DFT results

Task: estimate the HISS result for CoB2O4 in C2/c (remark: not the ground state).
Answer: magnetic moment per atom 0.43 Bohr magnetons per atom